{"compound": "In₃ZnCa₄", "space_group": "No. 123", "method": "r2SCAN", "electronic DOS at the Fermi energy [per eV per atom]": 0.42}
{"compound": "CaTlBrCl₂", "space_group": "No. 63", "method": "r²SCAN+rVV10", "valence-band separation E_v1 − E_v2 [eV]": 0.03}